Simulation summary

Crystal & Space group & Theory & Result \\
\hline
La6Bi2Sb3Te & C2/m & r2SCAN+rVV10 & elastic constant (C11) 132 GPa; elastic constant (C12) 17.3 GPa; elastic constant (C13) 21.4 GPa; elastic constant (C22) 98.5 GPa; elastic constant (C23) 55.4 GPa; elastic constant (C33) 93.2 GPa \\
U2NpN6 & C2/m & r2SCAN & other spins edge below the valence band top 0.57 eV; other spins edge above the conduction band bottom 0.37 eV \\
La4GeSiN & Cmcm & r2SCAN & energy of formation -0.96 eV per atom \\
CsOsCl6 & R-3m & r2SCAN+rVV10 & energy above hull 24 meV/atom; cohesive energy 3.33 eV/atom; density 3.93 g/cm³; formation energy with spin-orbit coupling -1.176 eV/atom \\
CsLiLa2O4 & Cmcm & r2SCAN & bulk modulus 79 GPa \\
SmCoC2 & Amm2 & r2SCAN & states at the Fermi level 0.33 per eV per atom \\
Sc2V2C3 & C2/m & r2SCAN & theoretical band gap 0.00 eV \\
UOsGa5 & P4/mmm & r2SCAN & nearest neighbours (Os–Ga) 2.55 Å; nearest neighbours (Ga–Ga) 2.64 Å; nearest neighbours (U–Ga) 2.98 Å \\
Ta4SiC2As & P-6m2 & r2SCAN & electrons per atom (filled shells, As 4s) 1.5; band centre from the Fermi level (filled shells, As 4s) -12.44 eV; electrons per atom (filled shells, As 4p) 3.7; band centre from the Fermi level (filled shells, As 4p) -4.56 eV \\
Sc4W2Zn3C3 & C2/c & r2SCAN & mean Bader basin volume (Sc) 10.8 Å³; mean Bader basin volume (W) 16.6 Å³; mean Bader basin volume (Zn) 22.1 Å³; mean Bader basin volume (C) 13.4 Å³ \\
BaAgSeI & R-3m & r2SCAN+rVV10 & energy of formation -1.36 eV per atom \\
La3BeCrS7 & P63 & r2SCAN & shear modulus 32.5 GPa; Young's modulus 82.4 GPa; Poisson ratio 0.27; density 4.34 g/cm³; hydrostatic bulk modulus 58.8 GPa; universal anisotropy index 0.16 \\